1. Ge, copper on a lattice site, experimental lattice parameters, q = 0, S = 1/2, approximately Cs symmetry: r²SCAN on HSE06 geometries (remark: probably depends on the cell's size; sensitive to the k-mesh) total spin population on the Cu atoms 0.13 electrons, total spin population on the Ge atoms 0.87 electrons
2. (V_O + 2H) defect near the interface of HfO2 with the Si(001) substrate, 1.1 Å into amorphous HfO2 from interface 1, the upper Si(001) face against HfO2: HSE06 (remark: one site in one model; not checked against measurements) energy of passivation with H2 molecules as the source or sink of atoms (EF midway between the Si VBM and CBM, negative if exothermic) -0.90 eV
3. a-InZnO (In:Zn = 5:1), In atom (bonded to 6 O at 2.13 to 2.28 Å) (the lower in coupling of 2 such), sample 5, generated by quenching, no defect introduced: r2SCAN (remark: such values missed their lab check, which had only other elements; a learned potential made the glass) quadrupole coupling constant C_Q of ¹¹⁵In 52 MHz, quadrupolar asymmetry parameter ηQ 0.62
4. wurtzite GaN (P63mc), Li on Ga's site next to interstitial H, charge 0, spin 1/2, about Cs symmetry, nucleus: Ga with 4 N at 1.93 to 1.98 Å and 1 Li at 2.69 Å, 1.98 Å from the atom with the most spin: r²SCAN on HSE06 geometries (remark: the isotropic part lacks core polarization; in a test radical the isotropic part was over 25% off the all-electron value) isotropic hyperfine parameter a(⁶⁹Ga) -93.3 MHz, ⁶⁹Ga anisotropic hyperfine parameter b (A∥ = a + 2b) 1.59 MHz
5. low quartz (SiO2), aluminum–lithium complex (Al_Si–Li_i), charge -1, spin 1/2, about C1 symmetry, nucleus: Al with 4 O at 1.70 to 1.76 Å and 1 Li at 2.56 Å, part of the defect, 5.06 Å from the atom with the most spin: PBEsol on HSE06 geometries (remark: this charge is never the stable one) site spin magnetisation (Voronoi-cell integration) 0.000 electrons
6. perovskite-type BaZrO3 incorporating 1 Ga on the Zr sublattice and 1 H in the interstices per 8 formula units, most stable configuration found, stress-free, Pm symmetry: r²SCAN+rVV10 (remark: not checked against measurements; its symmetry isn't settled) O-projected weight of the valence band edge 0.99, Zr contribution to the conduction band minimum 0.89, Ba contribution to the conduction band minimum 0.06, O contribution to the conduction band minimum 0.05
7. zinc blende SiGe, manganese in an interstitial position, an ordered alloy, charge +1, spin 2, about C3v symmetry, nucleus: Si with 4 Ge at 2.39 to 2.46 Å and 1 Mn at 2.52 Å, 2.52 Å from the atom with the most spin, mean of 3 alike: HSE06 (remark: the isotropic part lacks core polarization) ²⁹Si a_iso 5.57 MHz, axial component b of the ²⁹Si hyperfine tensor (A∥ = a + 2b) 0.90 MHz
8. freestanding ZrO2 membrane with (001) faces and 6 cation layers, derived from the polar oIII polymorph (Pca2_1), polar direction [001], 1×2 periodicity, OH⁻/H⁺ adsorbed on the positive/negative surface, 1 of each ion per 53 Å² cell: r²SCAN+rVV10 (remark: not checked against measurements; includes the effect of the field from its faces' net charge; rough, as the bare film leaves this phase) energy of reaction of the pristine film with H2O, per charge pair formed on its faces (negative if exothermic) -0.264 eV